Simulation summary

crystal, space group, system, method, remark, formation enthalpy [eV/atom]
Co4AsP3S4, Cm, -, r2SCAN meta-GGA, -, -0.6
TaMn2S6, C2/m, -, r²SCAN+rVV10, -, -1.0
Hf2 Pt1 S3 Se3, Cm, "nanosheet, number of layers: 1", r²SCAN+D3(BJ), -, -1.2
CaPdAgSi2, I-4m2, -, HSE06 hybrid DFT, doubtful: it includes the strain energy of another functional's geometry, -0.5
Co3 Ge3 Mo1 Si1, P1, -, rMS-RPBEl, doubtful: it includes the strain energy of another functional's geometry, -0.2
Ge5 Si6 Sn1, P1, -, r2SCAN meta-GGA, doubtful: it includes the strain energy of another functional's geometry, 0.2
Li1 O3 Ru1, C2/m, -, vdW-DF2, doubtful: it includes the strain energy of another functional's geometry, -1.5
Hf8B5C3, I4/mmm, -, HSE06 hybrid DFT, doubtful: it includes the strain energy of another functional's geometry, -0.6